Crystal, Symmetry, Theory, Calculated band gap [eV]
Ti3VSi4, Pmmm, DFT (LDA), 0.00